Computed values

Q: What does r²SCAN+U give for cobalt(III) phosphate (space group #62)?
A: The maximum phonon frequency is 1173 cm^-1, the phonon band center is 484 cm^-1, the first-moment Debye temperature is 929 K, the width of the widest forbidden frequency range between phonon bands is 282 cm^-1, the ZPVE is 90.0 meV per atom and the specific heat capacity at constant volume c_V (T = 298 K) is 0.639 J g⁻¹ K⁻¹.

Task: estimate the r²SCAN + spin-orbit coupling result for holes in calcium selenate (space group #64).
Answer: largest ratio of power factor to scattering time at 300 K 12 ×10¹⁰ W/(m K² s), largest ratio of power factor to scattering time at 600 K 18 ×10¹⁰ W/(m K² s) and largest ratio of power factor to scattering time at 900 K 19 ×10¹⁰ W/(m K² s)

Task: estimate the HSE06 + spin-orbit coupling result for holes in CsCl-type barium sulfide.
Answer: Seebeck coefficient S at T = 600 K and doping concentration 1e+18 cm⁻³ 691 μV K⁻¹, Seebeck coefficient S at T = 600 K and doping concentration 1e+19 cm⁻³ 493 μV K⁻¹, Seebeck coefficient S at T = 600 K and doping concentration 1e+20 cm⁻³ 300 μV K⁻¹ and Seebeck coefficient S at T = 600 K and doping concentration 1e+21 cm⁻³ 137 μV K⁻¹

Q: What does PBEsol + spin-orbit coupling give for Hf2NbTe2 (space group I4/mmm)?
A: The superconducting T_c for a Coulomb pseudopotential of 0.10 is 0.15 K and the superconducting T_c for a Coulomb pseudopotential of 0.16 is 0.00 K.

Q: What does r2SCAN give for B₂AsP (space group #115)?
A: The first-neighbor distance r(B–P) is 1.98 angstrom and the first-neighbor distance r(B–As) is 2.05 angstrom.

Q: What does r2SCAN give for CoGa₃ (space group #136)?
A: The temperature coefficient of resistance (TCR) at 300 K is 0.35 % per K, the volume resistivity at 77 K is 14 uOhm cm, the resistivity of a 8 nm nanowire along the most favorable of the three axes at 300 K is 120 uOhm cm, the current-weighted MFP at 300 K is 5.9 nm, the Drude scattering time τ at 300 K is 11 fs and the electron thermal conductivity k_e at 300 K (WF law) is 10 W m⁻¹ K⁻¹.

Q: What does HSE06 + spin-orbit coupling give for holes in Mg₂CdZn₂Te₅ (space group #119)?
A: The Seebeck coefficient S at T = 900 K and doping concentration 1e+18 cm⁻³ is 638 μV K⁻¹, the Seebeck coefficient S at T = 900 K and doping concentration 1e+19 cm⁻³ is 441 μV K⁻¹, the Seebeck coefficient S at T = 900 K and doping concentration 1e+20 cm⁻³ is 249 μV K⁻¹ and the Seebeck coefficient S at T = 900 K and doping concentration 1e+21 cm⁻³ is 90 μV K⁻¹.

Task: estimate the r²SCAN+rVV10 result for InSbSe (space group Pm) (at 300 K).
Answer: phonon frequency at 50% of cumulative κ_lat (grain size 100 nm) 38 cm^-1 and phonon frequency at 90% of cumulative κ_lat (grain size 100 nm) 75 cm^-1